Simulation summary

Q: What does PBEsol give for In4MnCaSe8 (#160) (remark: doubtful)?
A: The density of states within about 0.4 eV of the Fermi level is 0.174 states/eV per atom.

Q: What does r2SCAN give for a neutral P-site vacancy (V_P) (site 5 of 5) in Ga2In4P5As (#6) (24-atom host supercell)?
A: The mean outward shift of the defect site's first shell of neighbours is -0.249 Å and the largest shift of a host atom is 0.678 Å.

Q: What does HSE06 give for CuPt3Co2(1 0 1) surface (#123) (film thickness 5.2 Å) (remark: doubtful: it includes the strain energy of another functional's geometry)?
A: The surface energy is 1.86 J/m2.

Task: estimate the optB88-vdW result for a substitutional Cu impurity at the Mn site (Cu_Mn) in MnWO4 (manganese tungstate) (#2) (on 1 of 6 sublattice sites).
Answer: density of states within about 0.4 eV of the Fermi level 0.251 states/eV per atom, spin polarisation near the Fermi level -3.33 %, net spin moment of the cell 5.53 μB and largest spin moment on one atom 4.157 μB